Calculated properties

At the DD-r2SCAN level, a Ta dopant on a Si site (TaSi) in 4H-carborundum (#186) (at a cubic (k) Si lattice site, total spin moment 0 μB in the +1 charge state and 1 μB in the 0 charge state) (remark: such barriers missed their lab check, and real ones can be far lower) shows an Eb (Marcus), electron capture, q = +1 of 0.16 eV.

According to HISS, the Be–vacancy complex (BeAl–VAl) in aluminium nitride (total magnetic moment 1 μB for q = +1 and 0 μB for q = 0, metastable configuration at q = 0) (remark: the same atoms are lower as another defect; such barriers missed their lab check, and real ones can be far lower) has a non-radiative hole-capture barrier by Marcus theory, starting from charge state 0 of 0.36 eV.

At the r²SCAN level, Pd on Si's site in alpha-quartz SiO2 (P3221) (net spin 1 μB at charge -1 and 0 μB at charge -2, in a metastable form at charge -2) (remark: a lower electronic state was found; one vibration describes it poorly; a lower state was found; such barriers missed their lab check, and real ones can be far lower) shows a non-radiative hole-capture barrier by Marcus theory, starting from charge state -2 of 2.28 eV.

At the HSE06 level, a Ta dopant on a Hf site (TaHf) in polar orthorhombic hafnium dioxide (#29) (spin magnetic moments of 1 and 2 μB in charge states 0 and -1, respectively) (remark: such barriers missed their lab check, and real ones can be far lower) shows an Eb (Marcus), electron capture, q = 0 of 0.00 eV.

According to HISS, a Ga vacancy (VGa) in gallium(III) nitride (total magnetic moment 0 μB for q = +1 and 1 μB for q = 0, metastable configuration at q = 0) (remark: the spin is unsure; may be a broken-symmetry spin state; other motions may carry the capture; such barriers missed their lab check, and real ones can be far lower) has an Eb (Marcus), electron capture, q = +1 of 1.45 eV.

At the r²SCAN level, Au at an interstitial site (Au_{i}) in elemental silicon (spin magnetic moments of 0 and 1 μB in charge states +1 and 0, respectively) (remark: one charge is never the lowest (negative U); other motions may carry the capture; one vibration describes it poorly; from an extrapolated curve; such barriers missed their lab check, and real ones can be far lower) shows a non-radiative hole-capture barrier by Marcus theory, starting from charge state 0 of 0.45 eV.

According to HISS, the Sn–H complex (Sn_{Ga}–H_{i}) in indium gallium zinc oxide (#10) (ordered cation arrangement, net magnetization 1 μB (q = +1), 0 μB (q = 0), local-minimum rather than ground-state structure for q = 0) (remark: one charge is never the lowest (negative U); the pair isn't bound at some charges; one vibration describes it poorly; from an extrapolated curve; such barriers missed their lab check, and real ones can be far lower) has an Eb (Marcus), electron capture, q = +1 of 0.05 eV and a non-radiative hole-capture barrier by Marcus theory, starting from charge state 0 of 0.49 eV.

At the HISS level, an In vacancy (VIn) in bixbyite indium sesquioxide (#206) (at the In site with 6 O neighbors (average distance 2.19 Å), spin moment 0 μB in the -1 charge state and 1 μB in the -2 charge state, with the -1 charge state in a metastable structure) (remark: one charge is never the lowest (negative U); a lower electronic state was found; one vibration describes it poorly; the host also self-traps holes; from an extrapolated curve; such barriers missed their lab check, and real ones can be far lower) shows a non-radiative hole-capture barrier by Marcus theory, starting from charge state -2 of 0.07 eV.

At the r²SCAN level, an Ag dopant on a Ti site (AgTi) in rutile titania (#136) (spin magnetic moments of 1 and 0 μB in charge states -2 and -3, respectively) (remark: depends on the cell's size; the host also self-traps holes; such barriers missed their lab check, and real ones can be far lower) shows a non-radiative hole-capture barrier by Marcus theory, starting from charge state -3 of 0.10 eV.

According to HSE06, a Se dopant on a N site (SeN) in beta-trisilicon tetranitride (at the N site with 3 Si neighbors (average distance 1.74 Å), spin moment 1 μB in the -2 charge state and 0 μB in the -3 charge state) (remark: it has rearranged away from the named sites; one charge is never the lowest (negative U); such barriers missed their lab check, and real ones can be far lower) has an Eb (Marcus), electron capture, q = -2 of 0.00 eV and a non-radiative hole-capture barrier by Marcus theory, starting from charge state -3 of 2.14 eV.

At the DD-r2SCAN level, a Hf vacancy (VHf) in zircon-type hafnium orthosilicate (spin magnetic moments of 0 and 1 μB in charge states -2 and -3, respectively) (remark: a lower electronic state was found; one charge is never the lowest (negative U); one vibration describes it poorly; such barriers missed their lab check, and real ones can be far lower) shows an Eb (Marcus), electron capture, q = -2 of 0.18 eV, a hole capture barrier Eb (classical, CCD, initial charge state q = -3) of 0.06 eV and a non-radiative hole-capture barrier by Marcus theory, starting from charge state -3 of 0.12 eV.

According to HSE06, Ir on Ge's site in diamond-cubic Ge (Fd-3m) (net spin 1 μB at charge 0 and 0 μB at charge -1) (remark: the spin is unsure; such barriers missed their lab check, and real ones can be far lower) has an Eb (Marcus), electron capture, q = 0 of 0.02 eV and a non-radiative hole-capture barrier by Marcus theory, starting from charge state -1 of 0.14 eV.

At the r²SCAN level, a Ti dopant on a Ge site (TiGe) in rutile germanium oxide (#136) (spin magnetic moments of 0 and 1 μB in charge states 0 and -1, respectively) (remark: one charge would lose its carrier to a band; from an extrapolated curve; such barriers missed their lab check, and real ones can be far lower) shows an Eb (Marcus), electron capture, q = 0 of 0.46 eV and a non-radiative hole-capture barrier by Marcus theory, starting from charge state -1 of 1.98 eV.

According to HISS, a Co dopant on a Hf site (CoHf) in ordered Hf0.5Zr0.5O2 (#7) (total magnetic moment 2 μB for q = +1 and 3 μB for q = 0, metastable configuration at q = 0) (remark: the same atoms are lower as another defect; a lower electronic state was found; the host also self-traps holes; such barriers missed their lab check, and real ones can be far lower) has a non-radiative hole-capture barrier by Marcus theory, starting from charge state 0 of 0.00 eV.

According to DD-r2SCAN, N at an interstitial site (N_{i}) in monoclinic gallia (total magnetic moment 1 μB for q = 0 and 0 μB for q = -1, metastable configuration at q = -1) (remark: the host also self-traps holes; such barriers missed their lab check, and real ones can be far lower) has a non-radiative hole-capture barrier by Marcus theory, starting from charge state -1 of 1.69 eV.

At the r²SCAN level, an Al vacancy (VAl) in alpha-aluminium oxide (#167) (spin magnetic moments of 3 and 2 μB in charge states +2 and +1, respectively) (remark: the same atoms are lower as another defect; the spin is unsure; from an extrapolated curve; such barriers missed their lab check, and real ones can be far lower) shows a non-radiative hole-capture barrier by Marcus theory, starting from charge state +1 of 0.15 eV.